trigonal Al5GaN6(10-10) slab (P31m), slab thickness = 9.4 Å by PBE+D3 => electron affinity 3.03 eV
ScInN2, (11-20) film, about 8 Å thick ({110} on the underlying cubic axes) by DFT (PBE) => electron affinity 3.85 eV
trigonal SnO2(0001) slab (P3221), slab thickness = 10.6 Å by PBE+D3 => electron affinity 5.59 eV; vs measured: SnO2 (P42/mnm): electron affinity = 4.8 eV
alpha-quartz GeO2(0001) slab, slab thickness = 7.5 Å by DFT-LDA => electron affinity 5.61 eV
rhombohedral ordered SnSe0.5Te0.5(11-20) slab (R-3m), slab thickness = 8.6 Å by DFT (PBEsol) => electron affinity 4.02 eV
Pb5SSe2Te2 (R3m), (11-20) surface, 4.4 Å film by DFT (PBEsol) => electron affinity 3.41 eV
orthorhombic Cs2S3(100) slab (Cmc21), slab thickness = 11.7 Å by DFT (PBE) => electron affinity 2.74 eV
monoclinic HfO2 (P21/c), (001) surface, 10.4 Å film by DFT (PBE) (remark: doubtful: the cells may differ in a second way, such as a distortion that only some of them made, so their differences needn't come from the stated change) => electron affinity 2.79 eV; vs measured: HfO2 (phase not stated): electron affinity = 2.5 eV